Simulation summary

Calculations on Si3GeN4O2 (space group P1) with MACE-MPA-0 (machine-learned potential) yield a Ge2N2O–Si2N2O mixing energy (Cmc21 endmembers as reference) of 2.099 meV/atom.

With HSE03, we obtain for SiGeN2O (space group Cc) (remark: doubtful: it includes the strain energy of another functional's geometry) a Ge2N2O–Si2N2O mixing energy (Cmc21 endmembers as reference) of 1.211 meV/atom.